Computed values

## As2CaPd2 [I4/mmm, no. 139]
PET-OMAD-S (machine-learned potential) results
V/N: 18.6 A^3/atom